According to PBEsol, substitutional Hf on the Be site in wurtzite beryllia (P63mc) (charge +2) (remark: rough, as a distortion around the defect is nearly unstable) has a spring constant along the Hf–O axis for each of the 3 nearest O atoms of 25.1 eV/Å² and a bond-stretching force constant k between Hf and its 4th closest O atom of 19.9 eV/Å².